DFT results

PBEsol ΔSCF on r2SCAN+rVV10 geometries run on pristine p(2×2)-reconstructed Si(100) with buckled dimers, surface Si atom (bonded to 3 Si, and to B of the adsorbate; 0.2 Å below the adsorbate-free surface's top heavy atom) beside intact adsorbed BCl3, coverage 0.85 × 10¹⁴ cm⁻² (remark: its lab check passed, but had no case like this; at best metastable, as a reacted form is lower) finished: Si 2p3/2 BE (vs. E_vac of the adsorbate-free surface, one-point calibration to experiment) = 104.11 eV, Si 2p3/2 CLS relative to the substrate component = -0.23 eV